LDA predicts that Re2Se3Te [P-6m2] (remark: doubtful: it includes the strain energy of another functional's geometry) has a formation energy of -0.02 eV/atom. GGA-PBEsol predicts that Ta3VW4 [Cmmm, No. 65] (remark: without LO-TO splitting) has a highest zone-center phonon frequency of 260 cm-1. LDA predicts that AgZn2AlO4 [I-42m, No. 121] has a lowest optical phonon at the zone centre (negative if imaginary) of 57.07 cm⁻¹. GGA-PBEsol predicts that Sr3PbO4 [Amm2, No. 38] ((100)-plane biaxial strain: +1.5%) (remark: without LO-TO splitting) has a highest zone-center phonon frequency of 288 cm-1.